With HSE06, we obtain for AgZnNbO4 [I-4] a calculated electronic band gap of 3.7 eV. Calculations on CaSrP2Te3Se3 [P1] with HSE06+D3 yield an average volume per atom of 32 Å³/atom. Calculations on WSe2 [P-6m2] (-3% biaxial strain in the (0001) plane) with rev-vdW-DF2 yield an electron band mass of 0.43 m0. Calculations on C5H8NO3PS [P21/c] with rVV10 yield a calculated electronic band gap of 2.3 eV. Calculations on hexagonal MgZrPd2 [P6_3/mmc] with HSE03 yield a calculated electronic band gap of 0.0 eV. Calculations on trigonal VSiC2 [P3m1] (uniaxial strain ∥ [11-20]: +1%, transverse dimensions constant) with HSE12s yield a calculated electronic band gap of 0.0 eV. Calculations on tetragonal ScSn2TaO6 [P4/mmm] with HSE06 yield a calculated Eg (direct) of 2.502 eV. With r2SCAN, we obtain for Zr2VAl3 [R-3m] (spins alternating (10-10) planes) (remark: doubtful: it includes the strain energy of another functional's geometry) an energy relative to the ferromagnetically initialized configuration of -40.55 meV per V atom. With HSE06, we obtain for orthorhombic CdZn3S2Se2 [Cmm2] an electron band mass of 0.16 m0. Calculations on tetragonal YTaGe [I4/mmm] with WC yield a calculated electronic band gap of 0.0 eV. With EV93, we obtain for trigonal GeSb4S7 [P-3m1] ((0001)-plane biaxial strain: -0.75%) an electron band mass of 0.27 m0. Calculations on monoclinic TiVPtS6 [Cm] with PBEsol+DMFT yield a long-time d-shell moment in the paramagnet (maximum over sites) of 0.883 μ_B, a largest instantaneous d-shell magnetic moment of 1.909 μ_B and a QP mass enhancement of 1.832. With LDA, we obtain for rutile SnO2 a calculated electronic band gap of 0.8 eV. Experiment gives SnO2 (P42/mnm) a band gap of 3.5 eV (rutile). Calculations on trigonal Mg3Se2Te [P3m1] with HSEsol yield a calculated electronic band gap of 2.4 eV. With LDA, we obtain for tetragonal YAu2GaAl [P4/nmm] (remark: doubtful: it includes the strain energy of another functional's geometry) a ΔEf of -0.7 eV per atom. With r2SCAN, we obtain for hexagonal Ti2MoCu6 [P6/mmm] (at a pressure of 4.5 GPa) a unit-cell parameter a of 7.247 Å, a cell length c of 2.487 Å, a density of 8.409 g/cm3, a mean NN distance of 2.438 Å and an average Mo-site bond length (14 nearest neighbors) of 2.683 Å. With PBEsol, we obtain for orthorhombic La4RhAg3 [Pmm2] a ΔEf of -0.3 eV per atom. With PBEsol, we obtain for orthorhombic Ru5Al2In [Cmmm] a net magnetic moment μ of 0.2 μ_B/atom. Calculations on rhombohedral Rh3Tl4 [R-3m] with mBEEF yield an average volume per atom of 20 Å³/atom. With r2SCAN, we obtain for Ba6Sr5CaMg4 [C2/m] (-1% biaxial strain in the (010) plane) (remark: doubtful) a strain energy per atom of 0.586 meV atom⁻¹. With rVV10, we obtain for C10H20MgO12 [P-1] (at 0.5 GPa) an electron band mass of 2.01 m0. Calculations on Cd5Be3S7Te [Cm] with HSE06 yield a calculated electronic band gap of 2.4 eV. Calculations on RuTi2O6 [P312] (-1.5% biaxial strain in the (0001) plane) with PET-OMat-S (machine-learned potential) yield a strain energy per atom of 4.606 meV atom⁻¹ and an average in-plane stress (tensile positive) of -4.649 GPa. Calculations on cubic Co7Pt [Fm-3m] (+3% (001) biaxial strain, out-of-plane dimension fixed) with PBEsol+SOC yield a net magnetic moment μ of 1.5 μ_B/atom. Calculations on Ti3Rh2Cu2Al [Pmm2] (+1.6% biaxial strain in the (001) plane) with r2SCAN yield a maximum first-shell bond length around titanium of 3.146 Å and a strain along the (001) plane normal of -2.352 %. Calculations on tetragonal TiGeO4 [I-4m2] with SevenNet-l3i5+D3(BJ) (machine-learned potential) yield a second-order elastic constant C44 of 53.00 GPa, a Poisson's ratio (Hill) of 0.350, an isotropic aggregate VP of 7.568 km/s, a speed of sound (shear waves, polycrystal) of 3.634 km/s and a θD from elastic constants of 543.5 K. Calculations on tetragonal B4NPAs2 [P-4m2] with AM05 (remark: doubtful: the gap is so narrow that the bands may be inverted) yield an electron band mass of 0.29 m0. Calculations on monoclinic SnSi3O8 [C2] ((001)-plane biaxial strain: +4.5%) with MACE-MPA-0+D3(BJ) (machine-learned potential) (remark: doubtful: the cells may differ in a second way, such as a distortion that only some of them made, so their differences needn't come from the stated change) yield a strain energy per atom of 5.233 meV atom⁻¹. With WC, we obtain for orthorhombic NbMoSi [Pnma] (remark: doubtful: it includes the strain energy of another functional's geometry) a ΔEf of -0.5 eV per atom. Calculations on trigonal In2AlN2As [P3m1] with sX-LDA yield a calculated electronic band gap of 0.0 eV. Calculations on rhombohedral ZnSiCl6 [R-3] with PET-MAD-S 1.6 (machine-learned potential) yield a lowest zone-centre optic mode frequency (negative when imaginary) of 49.95 1/cm. Calculations on rhombohedral CdZn3S3Te [R3m] with PET-OMat-S (machine-learned potential) yield a second-order elastic constant C44 of 21.36 GPa, a Poisson's ratio (Hill) of 0.306, an isotropic aggregate VP of 4.381 km/s, a speed of sound (shear waves, polycrystal) of 2.317 km/s and a θD from elastic constants of 267.9 K.